Computed values

[r2SCAN+rVV10] dimer-reconstructed Si(100)-(2×1) surface with each dimer atom capped by one F, etch step (*Ge)2(*SiF)SiF → the surface without it + SiF2(g) (SiF2 leaving, with its neighbour's F; Ge in place of two of the site's Si neighbours), 1.18 nm² cell (remark: for the first to leave a perfect terrace): ZPVE correction to the reaction energy to the isolated products = -0.13 eV